1. the gas-phase dissociation MgH(vinyl) → MgH + C2H3: B2GP-PLYP-D3(BJ)//ωB97X-D3(BJ) (remark: not checked against measurements) 0 K bond dissociation energy 3.05 eV
2. amorphous In-Ga oxide (In:Ga = 1:1), O atom (neighbours Ga at 1.82 Å (which has 4 O), In at 2.08 Å (5 O), In at 2.15 Å (6 O)), defect-free, quenched sample 1, 1 eV broadening, energy scale calibrated to ZnO's measured peak: r²SCAN with half a core hole (remark: such values missed their lab check; a learned potential made the glass) photon energy at which the O K-edge absorption cross section first reaches 0.25 Mb 531.85 eV, centre of gravity of the oxygen K-edge X-ray absorption spectrum over 528–548 eV 539.04 eV, O K-edge XAS peak position (1st of 5 peaks) 533.9 eV, photon energy of O K-edge absorption peak 2 of 5 536.4 eV, position of the 3rd of 5 oxygen K-edge X-ray absorption peaks 538.3 eV, O K-edge XANES peak energy (peak 4 of 5) 541.7 eV
3. zinc-blende GaP (F-43m), interstitial Al: DD-RSH-CAM (remark: a lower state may be missing; the guest may have taken a host atom's site; this method missed its lab check) E(+/3+) - E_VBM 0.72 eV, E_CBM - E(+/3+) 1.59 eV, E(-/+) - E_VBM 2.18 eV, E_CBM - E(-/+) 0.13 eV
4. first intermediate in the aqueous cleavage of the In-O bond of [In(OH)3-OSi(OH)3]⁻ (a cluster model of a silicate of In) by HF2⁻, 3 further explicit waters, etchant at 1 mol/L, a path on which the metal first binds the new group; at this point: with the bond whole and a new group other than water on the metal: B3LYP-D4/C-PCM (remark: continuum solvation is poor at so high a charge) In-O bond distance (bond to the leaving group) 2.072 angstrom, In–F distance to the incoming group 2.110 angstrom, angle between the newly formed bond and the leaving-group bond 94 degrees